Formula	Symmetry	Functional	Remark	Maximum zone-center phonon frequency (no LO-TO splitting) [cm^-1]
MoAs	P4/nmm	HISS	without LO-TO splitting	296